{"formula": "Mg5LaAg4", "sg": "P4/mmm", "xc": "PBEsol", "remark": "without LO-TO splitting", "highest-frequency Γ mode without LO–TO splitting [cm⁻¹]": 243}
{"formula": "RuFeAl2", "sg": "Fm-3m", "xc": "PET-OMat-S (machine-learned potential)", "remark": "without LO-TO splitting", "highest-frequency Γ mode without LO–TO splitting [cm⁻¹]": 325}
{"formula": "Cd2HgSSe2", "sg": "I-4m2", "xc": "Stillinger-Weber (force field)", "remark": "without LO-TO splitting", "highest-frequency Γ mode without LO–TO splitting [cm⁻¹]": 367}
{"formula": "Ca2BiS", "sg": "R-3m", "xc": "PBEsol", "remark": "without LO-TO splitting", "highest-frequency Γ mode without LO–TO splitting [cm⁻¹]": 240}
{"formula": "Pt7Au2", "sg": "P-31m", "xc": "EAM (force field)", "remark": "without LO-TO splitting", "highest-frequency Γ mode without LO–TO splitting [cm⁻¹]": 142}
{"formula": "Sc3NiZn2", "sg": "Cmmm", "xc": "PET-OMat-S (machine-learned potential)", "remark": "without LO-TO splitting", "highest-frequency Γ mode without LO–TO splitting [cm⁻¹]": 240}
{"formula": "Co3Ni2Si5", "sg": "P4/mmm", "xc": "PBEsol", "remark": "without LO-TO splitting", "highest-frequency Γ mode without LO–TO splitting [cm⁻¹]": 400}
{"formula": "Pt4NiAg", "sg": "P4/mmm", "xc": "PBEsol", "remark": "without LO-TO splitting", "highest-frequency Γ mode without LO–TO splitting [cm⁻¹]": 249}
{"formula": "Ba2IrAuGe", "sg": "P4/nmm", "xc": "PBEsol", "remark": "without LO-TO splitting", "highest-frequency Γ mode without LO–TO splitting [cm⁻¹]": 216}
{"formula": "Sr3Cu2Sn4", "sg": "C2/m", "xc": "PET-MAD-S 1.6 (machine-learned potential)", "remark": "without LO-TO splitting", "highest-frequency Γ mode without LO–TO splitting [cm⁻¹]": 206}
{"formula": "RhPdZnGa", "sg": "F-43m", "xc": "PET-MAD-S 1.6 (machine-learned potential)", "remark": "without LO-TO splitting", "highest-frequency Γ mode without LO–TO splitting [cm⁻¹]": 203}
{"formula": "BaPd2Au4", "sg": "I4/mmm", "xc": "PET-MAD-S 1.6 (machine-learned potential)", "remark": "without LO-TO splitting", "highest-frequency Γ mode without LO–TO splitting [cm⁻¹]": 184}
{"formula": "YAgS2", "sg": "C2", "xc": "PET-OMAD-S+D3(BJ) (machine-learned potential)", "remark": "without LO-TO splitting", "highest-frequency Γ mode without LO–TO splitting [cm⁻¹]": 312}
{"formula": "NbPt8", "sg": "I4/mmm", "xc": "PBEsol", "remark": "without LO-TO splitting", "highest-frequency Γ mode without LO–TO splitting [cm⁻¹]": 200}
{"formula": "Ru4Rh3", "sg": "P63/m", "xc": "PBEsol", "remark": "without LO-TO splitting", "highest-frequency Γ mode without LO–TO splitting [cm⁻¹]": 254}
{"formula": "RbBaBr3", "sg": "Pmmn", "xc": "PBEsol", "remark": "without LO-TO splitting", "highest-frequency Γ mode without LO–TO splitting [cm⁻¹]": 135}
{"formula": "Zn2InSb2", "sg": "P-3m1", "xc": "SevenNet-0 (machine-learned potential)", "remark": "without LO-TO splitting", "highest-frequency Γ mode without LO–TO splitting [cm⁻¹]": 154}
{"formula": "Zr6SnBi2", "sg": "P-62m", "xc": "PBEsol", "remark": "without LO-TO splitting", "highest-frequency Γ mode without LO–TO splitting [cm⁻¹]": 252}
{"formula": "Ca2Au2Cu", "sg": "Immm", "xc": "MACE-MPA-0 (machine-learned potential)", "remark": "without LO-TO splitting", "highest-frequency Γ mode without LO–TO splitting [cm⁻¹]": 181}
{"formula": "HfTi2V2N5", "sg": "I4/mmm", "xc": "MACE-MPA-0 (machine-learned potential)", "remark": "without LO-TO splitting", "highest-frequency Γ mode without LO–TO splitting [cm⁻¹]": 524}
{"formula": "HfPd3Al2", "sg": "P-3m1", "xc": "SevenNet-0 (machine-learned potential)", "remark": "without LO-TO splitting", "highest-frequency Γ mode without LO–TO splitting [cm⁻¹]": 310}
{"formula": "CsLiTiF6", "sg": "P312", "xc": "PBEsol", "remark": "without LO-TO splitting", "highest-frequency Γ mode without LO–TO splitting [cm⁻¹]": 598}
{"formula": "NbRhAs2", "sg": "Pnma", "xc": "PBEsol", "remark": "without LO-TO splitting", "highest-frequency Γ mode without LO–TO splitting [cm⁻¹]": 275}
{"formula": "Cs2NH5", "sg": "Cm", "xc": "BLYP+D3(BJ)", "remark": "doubtful: it relaxed to a cell whose proportions differ from the given one's by over 8%; without LO-TO splitting", "highest-frequency Γ mode without LO–TO splitting [cm⁻¹]": 3154}
{"formula": "Sr6S5Se", "sg": "C2/m", "xc": "PET-OMat-S (machine-learned potential)", "remark": "without LO-TO splitting", "highest-frequency Γ mode without LO–TO splitting [cm⁻¹]": 228}
{"formula": "ZnBi2F8", "sg": "C2/m", "xc": "PBEsol", "remark": "without LO-TO splitting", "highest-frequency Γ mode without LO–TO splitting [cm⁻¹]": 520}
{"formula": "Ti2Nb2In", "sg": "C2/m", "xc": "PET-OMAD-S (machine-learned potential)", "remark": "without LO-TO splitting", "highest-frequency Γ mode without LO–TO splitting [cm⁻¹]": 214}
{"formula": "Pt8Ag", "sg": "I4/mmm", "xc": "EAM (force field)", "remark": "without LO-TO splitting", "highest-frequency Γ mode without LO–TO splitting [cm⁻¹]": 160}
{"formula": "Cu2HfSSe2", "sg": "C2/m", "xc": "PET-MAD-S 1.6+D3(BJ) (machine-learned potential)", "remark": "without LO-TO splitting", "highest-frequency Γ mode without LO–TO splitting [cm⁻¹]": 334}
{"formula": "PdAu3In2", "sg": "C2/m", "xc": "PET-MAD-S 1.6 (machine-learned potential)", "remark": "without LO-TO splitting", "highest-frequency Γ mode without LO–TO splitting [cm⁻¹]": 166}
{"formula": "MoPt5", "sg": "P-62m", "xc": "PET-OMat-S (machine-learned potential)", "remark": "without LO-TO splitting", "highest-frequency Γ mode without LO–TO splitting [cm⁻¹]": 178}
{"formula": "Sc5Ir4Pd", "sg": "P4/mmm", "xc": "PBEsol", "remark": "without LO-TO splitting", "highest-frequency Γ mode without LO–TO splitting [cm⁻¹]": 347}